rev-vdW-DF2 gives pyrrole adsorbed on bare W(110) (molecular adsorption, coverage 0.88 nm⁻²) a d_min(C_ads-W_surf) of 2.19 Å.